GaCl<sub>3</sub>/α-Al<sub>2</sub>O<sub>3</sub>(0001) (clean surface), non-dissociative adsorption, θ = 0.73 nm⁻²
functional: r2SCAN+rVV10
shortest bond from adsorbate Cl to surface Al: 2.27 Å
shortest bond from adsorbate Ga to surface O: 1.98 Å
largest change in Ga-Cl bond length on adsorption: 0.291 Å